Simulation summary

crystal  symmetry  case  functional  remark  result
monoclinic (P21/c) Hf0.5Zr0.5O2 with K on 6.25% of the cation sites and compensating vacancies on 4.69% of the O sites  -  stress-free, one quasi-random Hf15Zr15K2O61 cell  DFT-r2SCAN  -  direction-averaged clamped-strain static permittivity 18.4; ε_min^S (static, smallest principal value) 15.8; intermediate principal component of the static permittivity tensor (clamped) 19.6; ε_max^S (static, largest principal value) 19.8
interphase-boundary diffusion of Hf along coincidence-matched Ru(0001)/Ti-terminated TiN(111)  -  matched at 16:13 surface cells, rotated by 13.9°, TiN strained by 0.3% and 0.3%  DFT-r2SCAN  this method missed its lab check; an idealized interface  energy change on segregation from the lowest-energy site in bulk Ru (negative if energetically favourable) -0.30 eV
amorphous Al₂O₃/amorphous InGaZnO₄ heterostructure  -  O atom (bonded to 1 Al at 1.76 Å, 1 Ga at 1.81 Å and 1 Zn at 2.04 Å; 4.7 Å from the defect's centre; 0.1 Å into the amorphous InGaZnO4 from the interface) at an O vacancy (charge 0; 0.2 Å into the amorphous InGaZnO4 from the interface) in a stack  PBEsol ΔSCF on HSE06 geometries  atoms' shifts narrowly missed their lab check; one small model of the interface  O 1s BE shift vs. the same atom without the defect -0.03 eV; initial-state contribution to the O 1s core-level shift relative to the same atom without the defect -0.07 eV; screening part of the defect-induced O 1s core-level shift (same atom, with vs. without the defect) 0.04 eV
oxidative attack of aqueous H₂O₂, together with NH₃, on the Ge–Si bond of the SiGe model cluster GeH₃-SiH₃  -  3 further explicit waters, etchant at 1 mol/L, its parts already together, multistep oxidation  ωB97M-V/SMD//B3LYP-D4  this method missed its lab check  ΔE_el(separated reactants → reactant complex) -22.6 kJ/mol; electronic energy of TS1 (Si–O bond formation) relative to the isolated reactants 0.5 kJ/mol; ΔE_elec(IM), bond not yet cleaved, referenced to separated reactants -8.5 kJ/mol; electronic energy of the second transition state relative to the separated reactants (Ge-O forms, Ge-Si breaks, O-O breaks and H transfer) 27.6 kJ/mol; electronic energy change from the isolated reactants to the product complex -452.6 kJ/mol
reaction AlCpCl2* → AlCpCl* + Cl* on Al-terminated NiAl(100)  -  -  rev-vdW-DF2  -  breaking Al-Cl bond distance at the TS 3.20 Å; modulus of the imaginary harmonic frequency of the transition structure on a rigid slab 65 cm⁻¹; net Bader charge of the adsorbate at the transition state -3.41 e; ZPE correction to the forward barrier -0.01 eV
rutile (titania)  -  point defect V(O), charge 0, spin 1, about C1 symmetry, nucleus: Ti with 6 O at 1.98 to 2.05 Å, 7.52 Å from the atom with the most spin  DD-PBE0 on HSE06 geometries  -  ∫(ρ↑ − ρ↓) dV over the atom's Voronoi cell 0.582 electrons
theta-Al2O3  C2/m  Mn migration by the interstitial mechanism, path: the lowest for long-range travel along one line, charge +2  DFT-r2SCAN  the supercell may bias an open shell's anisotropy; not checked against measurements  strain derivative of the migration barrier for biaxial strain in the (001) plane (tensile positive) -89 meV/%; strain coefficient of the migration energy under uniaxial tension along [100] -4 meV/%
initially clean Al(111) surface with F at a coverage of 10.9 × 10¹⁴ cm⁻²  -  recoil ejection of F from the surface, kick along the outward normal to the F atom, which has 1 F-Al bond to the surface and is outermost, 0.83 nm² cell at 0 K, one trajectory after a recoil of 8.906 eV  r2SCAN molecular dynamics  -  sphere-integrated magnetic moment on the F after 5.88 fs 0.00 μ_B; sphere-integrated magnetic moment on the F after 12.74 fs 0.00 μ_B; sphere-integrated magnetic moment on the F after 19.54 fs 0.00 μ_B; sphere-integrated magnetic moment on the F after 29.22 fs 0.43 μ_B; sphere-integrated magnetic moment on the F after 40.29 fs 0.50 μ_B; sphere-integrated magnetic moment on the F after 50.22 fs 0.53 μ_B
Sr/Hf co-doped rocksalt AlN with 4.17% Sr and 4.17% Hf on the cation sites  -  stress-free, one quasi-random Al44Sr2Hf2N48 cell  DFT-PBEsol  the same calculation in r2SCAN+rVV10 missed its lab check  ΔE vs. wurtzite (B4) 261.4 meV per formula unit
amorphous In-Ga-O with In:Ga = 1:1  -  In atom (bonded to 6 O and 1 H; to 5 O without the defect; 2.15 Å from the defect) at interstitial H (charge -1; as H on metal; nearest metals In at 1.8 Å, In at 2.1 Å, Ga at 2.7 Å, In at 3.2 Å and Ga at 3.4 Å)  DFT-r2SCAN  such values missed their lab check, which had only other elements; a learned potential made the glass; usually not the lowest form at this charge; includes a lasting rearrangement of the glass  ¹¹⁵In quadrupole coupling C_Q (eQV_zz/h) 179 MHz; quadrupolar asymmetry parameter η_Q 0.69
gas-phase dissociative ionization e⁻ + TaO(OH)(OtBu)2 → Ta(OH)(OtBu)2⁺ + O + 2 e⁻  -  -  ωB97M-V//ωB97X-D3(BJ)  not checked against measurements  thermochemical threshold at 0 K 13.51 eV
zinc-blende Si₀.₅Ge₀.₅  -  point defect Cd(Si), an ordered alloy, charge -1, spin 1/2, about Cs symmetry, nucleus: Si with 4 Ge at 2.38 to 2.41 Å, 6.24 Å from the atom with the most spin  DD-PBE0 on HSE06 geometries  sensitive to the k-mesh  ∫(ρ↑ − ρ↓) dV over the atom's Voronoi cell 0.020 electrons
Mg-doped 3C-SiC (F-43m, 7.6×10²⁰ cm⁻³, 1.56% of C sites substituted)  -  periodic array of neutral dopants, at the undoped r2SCAN lattice, site symmetry 3m, no spin-orbit coupling  LAK on r2SCAN geometries  not checked against measurements; another form is close in energy, and other methods may prefer it  band velocity ratio to the undoped crystal, valence band, unfolded from the dopant superlattice, at the one-hole-per-dopant level 0.90; unfolded VB spectral weight retention at the one-hole-per-dopant level 83 %; Mg share of the valence band at the Fermi level for one hole per dopant 0.1 %; percentage of valence-band character on the replaced atom in the pristine host at the Fermi energy set by one hole per dopant 1.1 %
germanium dangling bond with two Si back-bonds and one Ge back-bond near the SiO₂/Si₀.₂₅Ge₀.₇₅(001) interface, Si₀.₂₅Ge₀.₇₅ relaxed  -  1.4 Å into the Si0.25Ge0.75 from interface 1, total charge 0, reaction: Ge-H → bare Ge + H in a nearby bond  DFT-r2SCAN  one path at one site in one model; more than one step, with one saddle converged; only H's modes are counted; the same calculation in HSE06 missed its lab check  ZPE correction to the forward barrier (H) -0.069 eV; ZPE(TS) − ZPE(initial state), D isotope -0.049 eV; zero-point energy correction to the reverse barrier for hydrogen -0.053 eV; ZPE correction to the reverse activation energy (D) -0.038 eV; zero-point energy correction to the reaction energy, with hydrogen -0.015 eV; zero-point vibrational energy (ZPVE) correction to the energy of reaction, deuterium case -0.011 eV
bare W(110)  -  surface W atom (bonded to 10 W, and to 2 C of the adsorbate; 0.1 Å above the adsorbate-free surface's top heavy atom; one of 2 alike) beside intact adsorbed benzaldehyde, coverage 0.88 per nm²  RPBE ΔSCF on r2SCAN+rVV10 geometries  its lab check passed, but had no case like this  E_B(W 4f7/2) (E_F = 0, calibrated to one experimental line) 31.27 eV; W 4f7/2 chemical shift referenced to the substrate's own W 4f7/2 line -0.12 eV
(110) surface of silicon with every outermost atom terminated by a single fluorine atom  -  etch step Cl2(g) → Cl (on a further Si and its neighbour Si) + Cl (on the site's own Si), with the surface's Si-Si parted (the first reaction of Cl2 near the Si-Si chain bond of (*Si)(*SiF)2SiF), 1.25 nm² cell  rev-vdW-DF2//r2SCAN+rVV10  r2SCAN+rVV10 missed its lab check on barriers; a higher saddle may lie on the way; another bond may react more easily  E_a (from the adsorbed state) 0.70 eV; ΔE_TS vs. isolated reactants 0.47 eV; backward barrier 1.40 eV; overall energy barrier (largest rise from any state to a later one) 0.70 eV